Computed values

| crystal | symmetry | case | method | remark | result |
|---|---|---|---|---|---|
| (11-20)-oriented CuTi surface | No. 187 | 5.4 Å film | PBE | - | mean nearest-neighbour distance 2.494 angstrom; film thickness t from the outermost nuclear positions 4.177 angstrom; smallest interatomic separation 2.412 angstrom |
| CuSr$_{2}$O$_{2}$I$_{2}$ | No. 139 | 2D slab, 1 layer | PBE+D3(BJ) | - | mean nearest-neighbour distance 2.566 angstrom; height difference Δz between the highest and lowest atoms 6.832 angstrom; lattice parameter along the a axis 4.030 angstrom |
| orthorhombic tridymite (SiO2) | C2221 | (110) surface, 13.2 Å film | PBE | - | mean nearest-neighbour distance 1.603 angstrom; film thickness t from the outermost nuclear positions 11.99 angstrom; smallest interatomic separation 1.545 angstrom |
| ordered W$_{0.5}$Mo$_{0.5}$Te$_{2}$ | No. 8 | 2D slab, 2 layers | r2SCAN+D3(BJ) | - | mean nearest-neighbour distance 2.719 angstrom; height difference Δz between the highest and lowest atoms 10.70 angstrom; mean interlayer distance 7.106 angstrom |
| (11-20)-oriented Al$_{3}$NiPt surface | No. 156 | 6.2 Å film | PBE | - | mean nearest-neighbour distance 2.469 angstrom; film thickness t from the outermost nuclear positions 4.241 angstrom; smallest interatomic separation 2.403 angstrom |
| (010)-oriented ordered Ga$_{0.25}$Al$_{0.75}$N surface | No. 8 | 4.7 Å film | PBEsol | - | mean nearest-neighbour distance 1.834 angstrom; film thickness t from the outermost nuclear positions 3.215 angstrom; smallest interatomic separation 1.796 angstrom |
| In3AsSb2 | P-3m1 | (10-10) surface, 14.2 Å film | PBEsol | - | mean nearest-neighbour distance 2.851 angstrom; film thickness t from the outermost nuclear positions 13.42 angstrom; smallest interatomic separation 2.692 angstrom |
| hcp Fe | P63/mmc | (0001) surface, 3.8 Å film | PBEsol | doubtful | mean nearest-neighbour distance 2.270 angstrom; film thickness t from the outermost nuclear positions 1.786 angstrom; smallest interatomic separation 2.270 angstrom |
| Nb | Im-3m | (110) surface, 9.4 Å film | PBE | - | mean nearest-neighbour distance 2.771 angstrom; film thickness t from the outermost nuclear positions 6.808 angstrom; smallest interatomic separation 2.771 angstrom |
| (11-20)-oriented ordered In$_{0.5}$Ga$_{0.5}$Bi surface | No. 156 | 4.6 Å film | PBEsol | - | mean nearest-neighbour distance 2.746 angstrom; film thickness t from the outermost nuclear positions 3.141 angstrom; smallest interatomic separation 2.703 angstrom |
| LaCuSbO | P4/nmm | (101) surface, 7.6 Å film | PBE | - | mean nearest-neighbour distance 2.385 angstrom; film thickness t from the outermost nuclear positions 6.295 angstrom; smallest interatomic separation 2.233 angstrom |
| Pb5S3Te2 | R-3m | (11-20) surface, 6.5 Å film | PBEsol | - | mean nearest-neighbour distance 2.842 angstrom; film thickness t from the outermost nuclear positions 4.564 angstrom; smallest interatomic separation 2.630 angstrom |
| Bi$_{3}$SbTe$_{6}$ | No. 8 | 2D slab, 1 layer | PBE+D3(BJ) | - | mean nearest-neighbour distance 3.054 angstrom; height difference Δz between the highest and lowest atoms 7.566 angstrom; lattice parameter along the a axis 4.312 angstrom; lattice constant b 7.483 angstrom |
| AgBiO2 | C2/m | (010) surface, 5.3 Å film | PBEsol | - | mean nearest-neighbour distance 2.058 angstrom; film thickness t from the outermost nuclear positions 3.459 angstrom; smallest interatomic separation 2.011 angstrom |
| rock-salt TiN | Fm-3m | (001) surface, 4.2 Å film | LDA | - | mean nearest-neighbour distance 2.026 angstrom; film thickness t from the outermost nuclear positions 2.136 angstrom; smallest interatomic separation 2.026 angstrom |
| (010)-oriented FeB$_{4}$ surface | No. 58 | 5.3 Å film | PBEsol | doubtful | mean nearest-neighbour distance 1.729 angstrom; film thickness t from the outermost nuclear positions 4.637 angstrom; smallest interatomic separation 1.621 angstrom |
| Nb3Te4 | P63/m | (0001) surface, 9.0 Å film | PBEsol | - | mean nearest-neighbour distance 2.723 angstrom; film thickness t from the outermost nuclear positions 7.939 angstrom; smallest interatomic separation 2.605 angstrom |
| (11-20)-oriented Zn$_{2}$HgMg$_{2}$Te$_{5}$ surface | No. 160 | 6.8 Å film | PBE | - | mean nearest-neighbour distance 2.702 angstrom; film thickness t from the outermost nuclear positions 5.194 angstrom; smallest interatomic separation 2.608 angstrom |
| (100)-oriented ordered W$_{0.5}$Mo$_{0.5}$Ni$_{2}$ surface | No. 12 | 15.2 Å film | PBEsol | - | mean nearest-neighbour distance 2.511 angstrom; film thickness t from the outermost nuclear positions 13.84 angstrom; smallest interatomic separation 2.487 angstrom |
| ordered MoSe$_{1.5}$Te$_{0.5}$ | - | 2D slab | r2SCAN | - | mean nearest-neighbour distance 2.561 angstrom; height difference Δz between the highest and lowest atoms 3.824 angstrom; lattice parameter along the a axis 3.378 angstrom; lattice constant b 11.67 angstrom; avg. distance from Se to its 3 NNs 2.536 angstrom |
| (010)-oriented ZrP$_{2}$ surface | No. 62 | 7.0 Å film | PBEsol | - | mean nearest-neighbour distance 2.437 angstrom; film thickness t from the outermost nuclear positions 5.498 angstrom; smallest interatomic separation 2.275 angstrom |
| (001)-oriented BaSi surface | No. 63 | 16.4 Å film | PBEsol | - | mean nearest-neighbour distance 2.879 angstrom; film thickness t from the outermost nuclear positions 14.97 angstrom; smallest interatomic separation 2.379 angstrom |
| Ti2AlC MAX phase | P63/mmc | (11-20) surface, 6.1 Å film | PBEsol | - | mean nearest-neighbour distance 2.193 angstrom; film thickness t from the outermost nuclear positions 4.427 angstrom; smallest interatomic separation 1.978 angstrom |
| CoSi$_{2}$ | - | (111) slab, about 12 Å thick, with V for the outermost Si | PBEsol | - | mean nearest-neighbour distance 2.294 angstrom; height difference Δz between the highest and lowest atoms 10.72 angstrom; distance from a substituted site to the nearest host atom in the film 2.301 angstrom |